- TaRuPt4 (F-43m): SevenNet-0 (machine-learned potential) (remark: without LO-TO splitting) top zone-centre optical mode 282 cm⁻¹
- PtPdCo3 (Imm2): EAM (force field) (remark: without LO-TO splitting) top zone-centre optical mode 269 cm⁻¹
- C3H5NTe2 (P-1), on the lattice of C3H5NSe2: rVV10 (remark: without LO-TO splitting) top zone-centre optical mode 3065 cm⁻¹
- ZnGa2SnN4 (Pm): PET-OMAD-S (machine-learned potential) (remark: without LO-TO splitting) top zone-centre optical mode 677 cm⁻¹